ZnMgSe2 (Pmc21, No. 26); PET-OMAD-S (machine-learned potential); min. optical phonon freq. at Γ (imag. as negative): 45.07 1/cm
LuLaO3 (P3m1, No. 156); SevenNet-0 (machine-learned potential); min. optical phonon freq. at Γ (imag. as negative): 88.93 1/cm
Hg3Mg2BaO6 (C2/m, No. 12); PBEsol; min. optical phonon freq. at Γ (imag. as negative): 30.18 1/cm
PtTa3S4Te4 (R3m, No. 160); MACE-MPA-0 (machine-learned potential); min. optical phonon freq. at Γ (imag. as negative): 41.86 1/cm
C4H6I2N2Zn (Cmcm), at 0.5 GPa; r2SCAN+D3(BJ); min. optical phonon freq. at Γ (imag. as negative): -176.7 1/cm
MgZnO2 (P3m1); PBEsol; min. optical phonon freq. at Γ (imag. as negative): 130.8 1/cm; one-third of the trace of the high-frequency dielectric tensor: 3.802; static refractive index n(0) averaged over directions: 1.950
Fe5Ge7 (I4mm); MACE-MPA-0 (machine-learned potential); min. optical phonon freq. at Γ (imag. as negative): 82.16 1/cm
C10F4N4S4 (P21/c, No. 14); r2SCAN+D3(BJ); min. optical phonon freq. at Γ (imag. as negative): 14.02 1/cm